Computed values

When hexagonal BaAlGe [P63/mmc] is calculated with r²SCAN+rVV10, harmonic, the r2SCAN-calculated lowest optical vibrational frequency at Γ (minus sign for imaginary modes) is 52 cm⁻¹, the r2SCAN frequency of the highest-lying Γ phonon before the LO-TO correction is 351 cm⁻¹, the min. cell-doubling phonon freq. (r2SCAN, imaginary as negative) is 44 cm⁻¹, the r2SCAN imaginary soft-mode frequency (most negative value, 0 if none) is 0 cm⁻¹, the highest phonon frequency calculated with r2SCAN is 351 cm⁻¹ and the centre of gravity of the r²SCAN vibrational density of states is 151 cm⁻¹.

We ran r²SCAN+rVV10 on monoclinic KIO3 (potassium iodate) [Cm] and found that its magnetization M is 0.00 μB per atom.